Formula, Symmetry, System, Theory, Remark, Result, experiment
Co2Al3, R-3m, -, r²SCAN+rVV10, -, calculated E_gap 0.00 eV, -
Cs2Pt3Te4, Fmmm, "(110) facet, film thickness 9.0 Å", r²SCAN, -, electron work function 4.18 eV, -
VPt5Ni6, Immm, "(001) facet, film thickness 16.9 Å", HISS, -, calculated E_gap 0.00 eV, -
Be8PO7, Cm, close dopant pair, HSE06, -, calculated largest energy gap near the Fermi level 3.942 eV; calculated HOMO-LUMO energy gap ΔE_HL 3.942 eV; pair binding energy (negative = bound) -4.804 eV, -
Cu2RhSe4, P2/m, "neutral Se monovacancy (VSe) (next to 2 Cu, 1 Rh and 1 Se), simulation box of 28 atoms", r²SCAN, -, average DOS within approximately ±0.4 eV of the Fermi level 0.440 states/eV per atom, -
V3W, Fm-3m, -, HSE06, -, average DOS within approximately ±0.2 eV of the Fermi level 1.077 states/eV per atom; Fermi velocity averaged over the Fermi surface 5.494 10⁵ m/s, -
Zr2VCo3, P63/mmc, "(10-10) facet, film thickness 8.7 Å", HSE06, -, average DOS within approximately ±0.2 eV of the Fermi level 0.646 states/eV per atom, -
MoPt3Pd3, -, "(0001) film, about 9 Å thick (on the ordered crystal's own axes)", GGA-PBEsol, -, unit-cell parameter a 7.295 Å; mean nearest-neighbour distance 2.678 Å; vertical height h between the lowest and highest atoms 6.839 Å, -
scheelite-type CaWO4, -, "Mn-on-W substitution (MnW), 25% Mn doping", r²SCAN, -, total spin moment per cell 1 μ_B; largest single-site spin moment (m_max) 0.827 μ_B, -
BiFeO3, R-3c, -, GGA-PBEsol, -, magnetization M 0.62 μ_B/atom, "BiFeO3 (perovskite): saturation moment per atom = 0.01 μB (in a saturating field, 5 K, weak ferromagnetism of canted antiferromagnet, epitaxial film, SQUID magnetometry)"
Sc3MnS6, R3, "Hf substituting for Sc (site 1 of 3), 1 in 9", r²SCAN, -, unit-cell parameter a 6.381 Å; c lattice constant 17.46 Å; average distance from the dopant site to its 6 nearest neighbors 2.541 Å; ΔV/V (per-atom volumes) 0.792 %, -
Mn4SnSb3, P-6m2, "neutral antisite Sb on the Mn sublattice (SbMn) (next to 2 Mn, 3 Sb and 3 Sn), 32-atom cell, μ_i = μ_i(pure element)", GGA-PBEsol, -, formation enthalpy 1.45 eV, -
YCu4Zn2, I4/mmm, -, PET-MAD-S 1.6 (machine-learned potential), -, volume 14.4 Å³/atom, -
AgZn2AlO4, I-42m, "N-on-O substitution (NO), substituted fraction x = 1/20", SCAN+rVV10, -, total spin moment per cell 1 μ_B; largest single-site spin moment (m_max) 0.366 μ_B, -
8H-ZnS, P63mc, "I-on-S substitution (IS) (site 4 of 4), 12.5% I doping", PBEsol+D3(BJ), "doubtful: the moment doesn't fit the electron count, so bands are partly filled on this k-mesh", calculated largest energy gap near the Fermi level 0.783 eV; calculated HOMO-LUMO energy gap ΔE_HL 0.000 eV, "undoped ZnS (8H, P63mc): band gap = 3.83 eV"
CaLaRu2Sn2, P4mm, "Ga-on-Sn substitution (GaSn) (site 2 of 2), substituted fraction x = 1/8", r²SCAN, -, ΔE_sub 0.07 eV, -